Task: estimate the DFT (r2SCAN) result for ThFe₂Ge₂ [I4/mmm, tetragonal].
Answer: bare plasma frequency ω_pl 2.17 eV, square root of the mean-square Fermi velocity 2.98 ×10⁵ m/s, interconnect figure of merit ρλ 35.2 ×10⁻¹⁶ Ω m², ħω_p,min 1.88 eV, maximum plasma frequency 2.66 eV and best-axis ρλ 25.6 ×10⁻¹⁶ Ω m²

Q: What does DFT (r2SCAN) give for MgInGa₆ [Pmm2, orthorhombic]?
A: The real permittivity ε′ at 633 nm is -34 and the imaginary part of the dielectric constant at a wavelength of 633 nm is 31.

Q: What does DFT (r2SCAN) give for Mn₅Sb₄ [P-6m2, hexagonal]?
A: The Mn 3d contribution to N(E_F) in states per eV per Mn atom is 0.66, the Sb 5s contribution to N(E_F) in states per eV per Sb atom is 0.030 and the Sb 5p contribution to N(E_F) in states per eV per Sb atom is 0.31.

Task: estimate the r2SCAN+U+rVV10 result for RbLi₂MoBr₈ [P-1, triclinic].
Answer: formation energy per atom -1.09 eV/atom

Task: estimate the DFT (r2SCAN) result for Rh₃S₈ [R-3, rhombohedral].
Answer: reflectance at a wavelength of 450 nm 44 %, reflectance at a wavelength of 550 nm 41 %, reflectance at a wavelength of 633 nm 46 % and reflectance at a wavelength of 650 nm 47 %

Q: What does r2SCAN+rVV10 give for C₁₄H₈N₂O₈ [P-1, triclinic]?
A: The formation energy per atom is -0.51 eV/atom.

Task: estimate the r2SCAN+U+rVV10 result for NiRh2F12 [P-1].
Answer: average electron effective mass 38.00 m₀

Task: estimate the DFT (r2SCAN) result for Sc₄Mg₃Cu [P4/mmm, tetragonal].
Answer: Sc 3d contribution to N(E_F) in states per eV per Sc atom 1.12 and Cu 3d contribution to N(E_F) in states per eV per Cu atom 0.16

Q: What does r2SCAN+rVV10 shifted to the HSE06 gap give for CsYTe4 [P4/nbm]?
A: The calculated E_onset − E_g is 1.27 eV, the threshold energy for direct absorption of 10 per micrometer is 2.03 eV, the absorption coefficient at 589 nm from direct transitions is 11 per μm and the ideal solar cell efficiency for a 0.5 μm thick absorber with direct absorption only is 5.6 %.

Task: estimate the r2SCAN+rVV10 result for Ca₂ZnBiSb [Cmc2₁, orthorhombic].
Answer: zz component of the Zn electric-field-gradient tensor in its principal axis system 1.86 ×10²¹ V/m², η_Q(Zn) 0.35, modulus of the zinc nuclear quadrupole coupling e²Qq/h 5.48 MHz, highest NQR transition frequency for Zn 1.61 MHz, zz component of the Bi electric-field-gradient tensor in its principal axis system -34.5 ×10²¹ V/m² and η_Q(Bi) 0.24

Q: What does DFT (r2SCAN) give for Na5AgP2 [P63/mmc]?
A: The zz component of the Ag electric-field-gradient tensor in its principal axis system is -26.7 ×10²¹ V/m², the η_Q(Ag) is 0.00, the zz component of the P electric-field-gradient tensor in its principal axis system is 1.91 ×10²¹ V/m² and the η_Q(P) is 0.00.

Q: What does DFT (r2SCAN) give for CaBi2InO6 [R3]?
A: The mean atoms-in-molecules (AIM) charge on Ca is 1.59 e, the mean atoms-in-molecules (AIM) charge on Bi is 2.02 e, the mean atoms-in-molecules (AIM) charge on In is 1.94 e and the mean atoms-in-molecules (AIM) charge on O is -1.26 e.

Task: estimate the r2SCAN+rVV10 result for CsYb₃Se₄ [P6₃/mmc, hexagonal].
Answer: bare plasma frequency ω_pl 0.35 eV, square root of the mean-square Fermi velocity 0.25 ×10⁵ m/s, interconnect figure of merit ρλ 129 ×10⁻¹⁶ Ω m², ħω_p,min 0.09 eV, maximum plasma frequency 0.42 eV and best-axis ρλ 90.6 ×10⁻¹⁶ Ω m²

Q: What does DFT (r2SCAN) give for La₃NiGe₂ [Pnma, orthorhombic]?
A: The La 5d orbital occupancy per atom is 2.1, the occupied La 5d band center relative to the Fermi level is -1.92 eV, the La 4f orbital occupancy per atom is 0.2, the occupied La 4f band center relative to the Fermi level is -1.34 eV, the Ni 3d orbital occupancy per atom is 8.8 and the occupied Ni 3d band center relative to the Fermi level is -1.85 eV.

Q: What does r2SCAN+U shifted to the HSE06 gap give for YVO₃ [C2/c, monoclinic]?
A: The threshold energy for direct absorption of 1 per micrometer is 2.89 eV, the calculated E_onset − E_g is 0.05 eV, the threshold energy for direct absorption of 10 per micrometer is 3.18 eV, the absorption coefficient at 589 nm from direct transitions is 0.00 per μm and the ideal solar cell efficiency for a 0.5 μm thick absorber with direct absorption only is 5.6 %.

Task: estimate the DFT (r2SCAN) result for Bi3ScO6 [R-3].
Answer: m_e* (∥ ab) 0.91 m₀ and electron effective mass along c 2.2 m₀

Q: What does DFT (r2SCAN) give for Li2MnAlS4 [P2/m]?
A: The nearest-neighbour Mn–S distance is 2.39 Å, the nearest-neighbour Al–S distance is 2.40 Å and the nearest-neighbour Li–S distance is 2.55 Å.

Task: estimate the DFT (r2SCAN) result for Ta₃W [Cmmm, orthorhombic].
Answer: real permittivity ε′ at 633 nm 0.04 and imaginary part of the dielectric constant at a wavelength of 633 nm 15

Q: What does DFT (r2SCAN) give for PdAuGa₂ [C2/m, monoclinic]?
A: The mean atomic volume is 17.5 Å^3/atom.

Q: What does r2SCAN+U give for MgCoSiO₄ olivine?
A: The elastic stiffness C11 is 196 GPa, the elastic stiffness C12 is 93.5 GPa, the elastic stiffness C13 is 83.8 GPa, the elastic stiffness C22 is 249 GPa, the elastic stiffness C23 is 86.6 GPa and the elastic stiffness C33 is 317 GPa.

Task: estimate the r2SCAN+rVV10 result for C₁₆H₁₉NO₂ [C2, monoclinic].
Answer: C 2p orbital occupancy per atom 2.9, band center ε_2p − E_VBM of occupied C states -4.22 eV, H 1s orbital occupancy per atom 0.7, band center ε_1s − E_VBM of occupied H states -5.32 eV, O 2p orbital occupancy per atom 4.7 and band center ε_2p − E_VBM of occupied O states -2.76 eV

Task: estimate the DFT (r2SCAN) result for SrPdSn [P2₁/c, monoclinic].
Answer: reflectance at a wavelength of 450 nm 44 %, reflectance at a wavelength of 550 nm 54 %, reflectance at a wavelength of 633 nm 58 % and reflectance at a wavelength of 650 nm 57 %

Q: What does DFT (r2SCAN) give for La₂Ni₈Sb [Amm2, orthorhombic]?
A: The bare plasma frequency ω_pl is 2.26 eV, the square root of the mean-square Fermi velocity is 2.09 ×10⁵ m/s, the interconnect figure of merit ρλ is 22.0 ×10⁻¹⁶ Ω m², the ħω_p,min is 1.33 eV, the maximum plasma frequency is 2.78 eV and the best-axis ρλ is 14.8 ×10⁻¹⁶ Ω m².

Q: What does DFT (r2SCAN) give for Mn₂CuAl [P4mm, tetragonal]?
A: The mean atomic volume is 13.5 Å^3/atom.

Task: estimate the DFT (r2SCAN) result for HoAcO3 [Pnma].
Answer: energy separation ΔE to the next valence band 0.00 eV

Q: What does r2SCAN+U give for NbVO₄ [C2/c, monoclinic]?
A: The d ln μ/d ln V of the magnetic moment μ is 0.24 and the incompressibility K is 162 GPa.

Q: What does r2SCAN+rVV10 give for La₂Au₂Bi [P4/mbm, tetragonal]?
A: The bare Drude plasma energy is 3.48 eV, the lowest bare plasma energy over all polarisations is 3.35 eV, the energy of the lowest-lying plasmon is 12.54 eV, the −Re(ε)/Im(ε) at a wavelength of 633 nm is 0.23, the solar absorptance α_s (opaque) is 42 % and the luminous transmittance of a 10 nm thick film is 27 %.

Task: estimate the r2SCAN+U shifted to the HSE06 gap result for CaVF5 [P21/c].
Answer: threshold energy for direct absorption of 1 per micrometer 5.86 eV, calculated E_onset − E_g 2.08 eV, threshold energy for direct absorption of 10 per micrometer 7.16 eV, absorption coefficient at 589 nm from direct transitions 0.00 per μm and ideal solar cell efficiency for a 0.5 μm thick absorber with direct absorption only 0.1 %

Q: What does DFT (r2SCAN) give for AgPd(SO4)2 [P-1]?
A: The elastic stiffness C11 is 128 GPa, the elastic stiffness C12 is 49.8 GPa, the elastic stiffness C13 is 35.8 GPa, the elastic stiffness C22 is 88.9 GPa, the elastic stiffness C23 is 32.3 GPa and the elastic stiffness C33 is 43.7 GPa.

Task: estimate the DFT (r2SCAN) result for Pd₃Bi [I4/mmm, tetragonal].
Answer: ε_2 at 0.5 eV excluding the intraband (Drude) term 54, ε_2 at 0.75 eV excluding the intraband (Drude) term 62, ε_2 at 1 eV excluding the intraband (Drude) term 39, ε_2 at 1.25 eV excluding the intraband (Drude) term 31, ε_2 at 1.5 eV excluding the intraband (Drude) term 24 and ε_2 at 2 eV excluding the intraband (Drude) term 23

Q: What does r2SCAN+U+rVV10 give for Na2MnCl6 [R-3]?
A: The pressure coefficient of the band gap dE_g/dP is -81.3 meV/GPa, the calculated volume deformation potential of the band gap a_V is 1.42 eV, the calculated direct-gap volume deformation potential a_V is 0.57 eV, the d ln μ/d ln V of the magnetic moment μ is 0.18 and the incompressibility K is 17.4 GPa.

Q: What does DFT (r2SCAN) give for YPdAl₃ [P2₁/m, monoclinic]?
A: The zz component of the Y electric-field-gradient tensor in its principal axis system is 5.62 ×10²¹ V/m², the η_Q(Y) is 0.35, the zz component of the Pd electric-field-gradient tensor in its principal axis system is 4.24 ×10²¹ V/m², the η_Q(Pd) is 0.24, the modulus of the palladium nuclear quadrupole coupling e²Qq/h is 67.6 MHz and the highest NQR transition frequency for Pd is 20.1 MHz.